Computed values

According to DFT (LDA), a neutral Sn vacancy in AgAu3Sn (space group C2/c) (30-atom simulation cell) has a density of states within about 0.4 eV of the Fermi energy of 0.299 states/eV per atom.
At the DFT-r2SCAN level, an As substitutional on Se (next to 2 Cd and 2 Zn) in Cd2Se3Zn (space group Imm2) (on 1 of 15 sublattice sites) shows an energy of substitution of 2.22 eV.
At the DFT (LDA) level, a neutral Te vacancy in PbTe2 (space group Pa-3) (24-atom simulation cell) shows a calculated ε(lowest unoccupied) − ε(highest occupied) of 0.197 eV.
According to vdW-DF3-opt2, perovskite CuF3Rb(100) (space group I4/mcm) (11.8 Å thick film) has an electron work function of 6.18 eV.
At the MACE-MPA-0 (machine-learned potential) level, AuBaSc (space group P4/nmm) shows a volume of 30.9 Å3/atom.
According to DFT (LDA), a 2D slab of S2Se3TeZr3 (space group Cm) (1 monolayer) (remark: doubtful: the gap is so narrow that the bands may be crossed or inverted) has a calculated electronic band gap of 0.05 eV.
According to DFT (LDA), Al4MgY(100) (space group Immm) (11.2 Å thick film) (remark: doubtful: it includes the strain energy of another functional's geometry) has a surface energy per unit area of 1.23 J m-2.
According to OFR2, an O substitutional on B in BFeNi (space group Pnma) (on 1 of 8 sublattice sites) (remark: doubtful: it includes the strain energy of another functional's geometry) has an energy of substitution of 0.74 eV.
According to DFT-HSE06, Al6Sc2Y(10-10) (space group P6/mmm) (20.1 Å thick film) (remark: doubtful: it includes the strain energy of another functional's geometry) has a surface energy per unit area of 1.31 J m-2.
According to DFT-PBEsol, a neutral Fe vacancy (site 3 of 6) in CoFe14Mn (space group Cmmm) (vs. pure elements, 32 atoms/cell) has an E_form of 2.38 eV.
At the DFT-r2SCAN level, a neutral Ti-on-Ge antisite in Ti3Mo3Ge2Si (space group P31m) (27-atom cell, from the pure elements) shows an E_form of 1.91 eV.
At the PET-OMat-S+D3(BJ) (machine-learned potential) level, MgCdZnS3 (space group Imm2) shows a Voigt–Reuss–Hill shear modulus of 21.30 GPa, a polycrystalline Young's modulus (Hill) of 57.53 GPa, a Poisson's ratio (Voigt–Reuss–Hill average) of 0.350, a longitudinal wave speed c_L in a polycrystal of 4.984 km s⁻¹, an aggregate shear-wave velocity V_S of 2.393 km s⁻¹ and an elastic Debye temperature θ_D of 285.1 K.